{"formula": "amorphous Ga₂O₃ (a-Ga₂O₃)", "case": "Ga atom (neighbours O at 1.81, 1.83, 1.85 and 1.86 Å; nearest metal Ga at 3.02 Å; 4.39 Å from the defect) at an O vacancy (charge +1; the missing O was bonded to 3 Ga; nearest metals Ga at 1.7 Å, Ga at 2.0 Å, Ga at 2.3 Å, Ga at 3.1 Å and Ga at 3.6 Å)", "xc": "r2SCAN", "remark": "a learned potential made the glass; this form is never the stable one in HSE06", "s-orbital spin population in the atom's PAW sphere [electrons]": 0.003, "p-projected spin density integrated over the atomic PAW sphere [electrons]": 0.003, "on-site d spin population (PAW sphere) [electrons]": 0.001}
{"formula": "gaseous SnH3F⁻", "case": "doublet, anion of: fluorotrihydridotin", "xc": "ωB97X-D3(BJ)", "widest H–Sn–H angle [deg]": 104}
{"formula": "(111) surface of silicon with one Br atop every top-layer Si atom", "case": "etch step (*Si)2SiBr2 + HBr(g) → (*Si)SiBr3 + *SiH (HBr breaking the Si-Si back bond; once the site has reacted with 1 HBr), surface unit cell of 1.15 nm²", "xc": "rev-vdW-DF2//r2SCAN+rVV10", "remark": "not checked against measurements; includes the strain of a crowded layer; other bonds change too", "reaction energy from the separated reactants to the product [eV]": -1.63}
{"formula": "baddeleyite-type HfO₂", "case": "substitutional tungsten impurity at the hafnium site, M_tot = 0 μ_B at q = +2, M_tot = 1 μ_B at q = +1", "xc": "DD-r2SCAN", "remark": "the host also self-traps holes; such values missed their lab check", "photoluminescence linewidth at 0 K for recombination of a valence-band hole with the defect in charge state +1 [eV]": 0.54}
{"formula": "amorphous InGaZnO₄ (a-InGaZnO₄)", "case": "O atom (bonded to 2 In and 2 Zn; 2.81 Å from the defect) at an O vacancy holding two H (charge +2; as one H on metal and a hydroxyl; the missing O was bonded to 2 In, 1 Ga and 1 Zn; nearest metals Ga at 2.0 Å, In at 2.2 Å, Zn at 2.5 Å, In at 2.5 Å and Zn at 3.2 Å)", "xc": "r2SCAN", "remark": "not checked against measurements; a learned potential made the glass; without the cell's charged background, about 0.2 eV higher per unit of positive charge; with the core hole its sign may differ", "initial-state oxygen 1s core-electron binding energy minus its mean value in the film without defects [eV]": 0.15, "O 1s BE shift (initial state only, same atom, defective minus pristine) [eV]": 0.34}
{"formula": "dissociative (e,2e) reaction of gas-phase TaO(OH)₂ leading to neutral Ta(OH)₂ and the O⁺ ion", "xc": "CCSD(T)//ωB97X-D3(BJ)", "remark": "not checked against measurements; a ground state's spin is unsure", "Eth (thermochemical, 0 K) [eV]": 21.33}
{"formula": "amorphous SiO₂ (densified)", "case": "reaction Si-O + H2O → Si-OH + H-O of one molecule with one Si-O bond, attack at the Si of one SiO4 unit, 1.63 Å bond taken as typical, leaving O shared by 2 Si with a bridging angle of 131°", "xc": "r2SCAN on r2SCAN+rVV10 geometries", "remark": "the same calculation in r2SCAN+rVV10 missed its lab check on reaction energies; the glass is a bond-switching model; the attacked bond doesn't fully break", "energy change on reaction, starting from the free gas and the gas-free glass (negative when favoured) [eV]": 0.93}
{"formula": "hexagonal SiC (4H, P6₃mc) containing 7.6×10²⁰ B atoms/cm³ in place of 1.56% of the C atoms", "case": "uncharged dopants in a regular array, each on a quasi-cubic site next to 4 silicon atoms, r2SCAN lattice as before doping, 3m symmetry at the dopant, SOC ignored", "xc": "r2SCAN", "remark": "not checked against measurements; another form is close in energy, and other methods may prefer it; its carriers are neither clearly free nor bound", "ΔE_CBM (doped minus undoped, host cores aligned) [eV]": 0.049, "Bloch character retained by the conduction band edge [%]": 99, "B-projected weight of the conduction-band edge [%]": 0.5, "minority-minus-majority spin splitting of the conduction band minimum (CBM) [eV]": 0.001}
{"formula": "the reaction CuCl* + Si* → Cu* + SiCl* on Cu(111)", "xc": "RPBE//rev-vdW-DF2", "remark": "the saddle is only one stage's, and another may be higher; a lower minimum lies just before the saddle; DFT didn't follow the whole path; the top lies below the separated reactants or products", "ΔE‡ from the separately adsorbed reactants [eV]": -0.33}
{"formula": "interstitially C-doped Σ5 (210)[001] symmetric tilt GB in CsCl-type RuAl", "case": "number of solute atoms per unit GB area = 0.84 nm⁻²", "xc": "PBEsol + Landauer transport", "remark": "the same calculation in r2SCAN missed its lab check on pure metals' clean boundaries; may not be converged", "solute-induced increase in specific grain boundary resistance [fΩ m²]": 0.14, "resistance–area product (RA) [fΩ m²]": 1.84, "mean electron reflectance [%]": 71.1, "Landauer G/A [×10¹⁵ S/m²]": 0.3869}
{"formula": "tetragonal BaO₃Ti", "case": "substitutional copper impurity at the barium site", "xc": "G0W0 from r2SCAN + r2SCAN relaxation energies", "remark": "the perfect host is probably unstable at 0 K; less sure for a partly filled d or f shell; the host's gap is unsure; not converged with the cell's size; not checked against measurements", "(0/+1) charge transition level above the VBM [eV]": 1.09}
{"formula": "dissociative electron attachment to gas-phase P(NH₂)₂ producing P(NH₂)⁻ and NH₂", "xc": "B2GP-PLYP-D3(BJ)//ωB97X-D3(BJ)", "remark": "not checked against measurements", "Eth (thermochemical, 0 K) [eV]": 2.76}
{"formula": "reaction CoCp(CO)2* → Co(cyclo[CCHCHCHCH])(CO)2* + H* on Si-terminated CoSi2(111) precovered with 16.1 Si per nm²", "case": "1.49 nm² surface supercell", "xc": "harmonic transition-state theory on optB88-vdW//rev-vdW-DF2", "remark": "the same calculation in rev-vdW-DF2 missed its lab check on clean surfaces' barriers; the barrier may be too high, as the path starts above the reactants' lowest state; the barrier may be too low, as DFT didn't follow the whole path; may be too fast, as any rise to the separated fragments isn't counted", "lg(k_fwd/s⁻¹) at 200 °C": 5.6, "lg(k_fwd/s⁻¹) at 300 °C": 7.0, "lg(k_fwd/s⁻¹) at 400 °C": 8.0, "log10 γ at 300 °C, γ = reaction probability per gas-surface collision": -3.0}
{"formula": "pristine Co(0001)", "case": "tetrakis(dimethylamido)hafnium adsorbed on a full inhibitor layer of ethanol (bound by EtOH → C2H5O* + ½ H2; 5.4 per nm²), less one molecule per cell,, at a gas pressure of 10 Pa, in a 1.47 nm² simulation cell", "xc": "transition-state theory on r2SCAN+rVV10", "remark": "not checked against measurements; the reference layer relaxed to a lower form; with estimated vibrations", "base-10 logarithm of the equilibrium fractional coverage of the intact adsorbate at 250 °C, without reactions": -9.8}
{"formula": "zincblende Si₀.₅Ge₀.₅", "case": "fluorine diffusing interstitially, an ordered alloy, path: the lowest for long-range travel, charge -1", "xc": "HSE06", "remark": "not checked against measurements", "minimum eigenvalue of ΔPij = Pij(saddle) − ⟨Pij(ground state)⟩, averaged over orientations, P being the elastic dipole tensor (positive for expansion) [eV]": -6.2, "intermediate principal value of the saddle-point elastic dipole tensor relative to the orientation-averaged ground state (positive = expansive) [eV]": -0.9, "maximum eigenvalue of the elastic dipole difference P_saddle − ⟨Pgs⟩, with ⟨ ⟩ the average over orientations (positive = expansive) [eV]": 8.8}
{"formula": "rutile (O₂Ti)", "case": "substitutional cerium impurity at the titanium site", "xc": "HSE06", "remark": "a charge may not be stable; not checked against measurements", "highest stable charge q [e]": 2, "lower limit of the stable charge states [e]": 0.00}
{"formula": "reaction Ru(cod)* → Ru(cyclo[CCH2CH2CHCHCH2CH2CH])* + H* on Ru(0001)", "case": "cod: 1,5-cyclooctadiene", "xc": "rev-vdW-DF2", "remark": "this method missed its lab check", "transition-state energy relative to the adsorbed reactant [eV]": 0.21}
{"formula": "bare Mo(110)", "case": "reaction Mo(NMe2)4 → Mo(NMe2)3* + NMe2* (Mo(NMe2)4 = tetrakis(dimethylamido)molybdenum) at a full inhibitor layer of acetylacetone (enol) (bound by Hacac → C5H7O2* + ½ H2; 3.3 per nm²), less one molecule per cell,, 1.54 nm² cell, gas at 10 Pa", "xc": "transition-state theory on optB88-vdW//r2SCAN+rVV10", "remark": "not checked against measurements; a product has no bond to the surface, and might desorb; a structure isn't fully relaxed; from a constrained structure, not a true saddle; the product can fall back, so it assumes a further step that takes 1 s; with estimated vibrations", "log10 of the site-normalized net reaction rate in s⁻¹ at 150 °C, with competing channels neglected": -16.2, "log10 of the site-normalized net reaction rate in s⁻¹ at 250 °C, with competing channels neglected": -16.4, "log10 of the site-normalized net reaction rate in s⁻¹ at 350 °C, with competing channels neglected": -16.5}
{"formula": "the aqueous cleavage of the Si-O bond of SiF3-OSi(OSiH3)3 (a cluster model of SiO2) by OH⁻", "case": "3 further explicit waters, etchant at 1 mol/L, associative path", "xc": "LC-ωPBE-D3(BJ)/SMD//B3LYP-D4", "remark": "this method missed its lab check", "Gibbs free energy barrier at 25 °C (largest rise from the reactants or any preceding minimum) [kJ/mol]": 66.6, "log10 of the Eyring rate constant per bond (s⁻¹) at 25 °C and 1 M etchant": 1.1}
{"formula": "the gas-phase dissociative electron attachment e⁻ + SO2F2 → SO2F + F⁻", "xc": "CCSD(T)//ωB97X-D3(BJ)", "remark": "not checked against measurements", "Eth (thermochemical, 0 K) [eV]": 1.20}
{"formula": "antipolar Pbca phase of Hf₀.₅Zr₀.₅O₂ with 6.25% Ce substitution on the cation sublattice", "case": "in-plane lattice fixed to the polar phase's (001) plane at -2% biaxial strain, most stable orientation of this phase, one Hf₁₅Zr₁₅Ce₂O₆₄ special quasirandom structure", "xc": "r2SCAN+rVV10", "ECN of O": 3.4, "mean bond length around O [Å]": 2.147}
{"formula": "AsGa", "sg": "F-43m, #216", "case": "intrinsic stacking fault (ISF) on (111), 3% out-of-plane tensile strain, with work against the resulting constant stress counted in the energy, periodic array with 47 Å spacing", "xc": "HSE06 on r2SCAN geometries", "remark": "not checked against measurements", "computed band gap of the unfaulted crystal [eV]": 1.011}
{"formula": "ZnF₂(110) surface", "case": "reaction Zn(C2H5)2* → Zn vacancy + Zn(C2H5)2(g) at a top Zn atom (originally bonded to 5 F), surface unit cell of 1.65 nm²", "xc": "rev-vdW-DF2//r2SCAN+rVV10", "remark": "not checked against measurements; a state may be metastable", "energy to desorb the etch product [eV]": 0.45}
{"formula": "[TaOF₅]2− in water", "case": "octahedral structure, 2S + 1 = 1", "xc": "ωB97M-V/SMD//B3LYP-D4 with no outer waters", "highest occupied MO energy [eV]": -10.550, "lowest unoccupied MO energy (orbital may be spatially diffuse) [eV]": 1.097, "continuum solvation energy [kJ/mol]": -840.8, "electric dipole moment μ (centre-of-mass origin) [D]": 0.49}
{"formula": "a-Al₂O₃ (7.2 OH/nm²)", "case": "reaction O-H* + MoO2Cl2 → O-MoO2Cl* + HCl at a full inhibitor layer of HCOOH (bound by HCOOH + OH* → CHO2* + H2O; 4.5 per nm²), 1.11 nm² surface unit cell", "xc": "optB88-vdW//r2SCAN+rVV10", "remark": "not checked against measurements; an unconfirmed saddle; one patch of a glass that a learned potential made; the slab has a lower form", "ETS relative to the separated reactants [eV]": 0.75, "barrier height measured from the adsorbed state [eV]": 1.82}
{"formula": "B and Gd co-doped wurtzite AlN (16.7% and 16.7% of cation sites, respectively)", "case": "relaxed lattice parameters and positions (zero stress), one Al₃₂B₈Gd₈N₄₈ SQS, no configurational averaging", "xc": "r2SCAN", "vL along c at constant D [km/s]": 8.08}
{"formula": "GaF3(01-12) with one added GaF3 unit", "case": "reaction Ga(CH3)* + F* + CH4(g) → Ga(CH3)2* + HF(g) at the added Ga atom (originally bonded to 6 F), 2.01 nm² cell", "xc": "ωB97M-V//r2SCAN+rVV10", "remark": "not checked against measurements; a state may be metastable", "reaction energy of the ligand's uptake [eV]": 1.19}
{"formula": "hydrogenated a-Si containing 10 atomic percent hydrogen (represented by H₁₂Si₁₀₈)", "case": "reaction Si-H + H2O → Si-OH + H2 of one molecule with one Si-H bond, at one 1.49 Å bond picked as typical, with the attacked Si bonded to H at 1.49, H at 1.49, Si at 2.30 and Si at 2.30 Å, and the leaving H to 1 Si", "xc": "r2SCAN+rVV10", "remark": "barely checked against measurements; a learned potential made the glass; probably about 0.2 eV too low, to judge by coupled cluster on molecules", "barrier to reaction from the molecule's energetically most favourable state beside the bond [eV]": 1.19}
{"formula": "amorphous Ga-Zn mixed oxide with a molar Ga-to-Zn ratio of 1:5", "case": "Zn atom (bonded to 4 O at 1.91 to 2.04 Å), pristine, quenched model 2", "xc": "LAK on r2SCAN geometries", "remark": "such values missed their lab check; a learned potential made the glass", "⁶⁷Zn quadrupole coupling constant (C_Q) [MHz]": 23.9}
{"formula": "adsorbed I2 on silicon-terminated MoSi₂(10-11) (hexagonal polymorph)", "xc": "RPBE//rev-vdW-DF2", "remark": "the same calculation in rev-vdW-DF2 missed its lab check; some starts fell apart, so it may be short-lived", "Ead (negative = bound) [eV]": -0.34, "formation energy ΔEf with respect to gaseous HI and H₂ [eV]": -0.27}
{"formula": "Pt adatom on suspended graphene with a V4 vacancy (a C atom plus its three nearest neighbours)", "case": "where the atom settles on the sheet", "xc": "r2SCAN+rVV10", "remark": "this method missed its lab check", "distance of the atom from the monolayer mid-plane [Å]": 0.01}
{"formula": "surface reaction Mo(NH₂)I(ads) → Mo(NH₂)(ads) + I(ads) on the Mo/N-terminated (001) plane of β-Mo₂N", "xc": "RPBE//rev-vdW-DF2", "remark": "this method puts whole depositions too far uphill; the program warned about an electronic state", "reaction energy E_rxn, non-interacting separate adsorbates [eV]": 0.41}